DFT results

According to r²SCAN, monoclinic Be2Ge2As3P (C2) has an As a-axis RMS displacement at 298 K of 0.075 Å, a root mean square displacement (RMSD) of As along the crystallographic b axis at 298 K of 0.076 Å, an rms thermal displacement of As atoms parallel to c at 298 K of 0.076 Å, a P a-axis RMS displacement at 298 K of 0.076 Å, a root mean square displacement (RMSD) of P along the crystallographic b axis at 298 K of 0.076 Å and an rms thermal displacement of P atoms parallel to c at 298 K of 0.076 Å.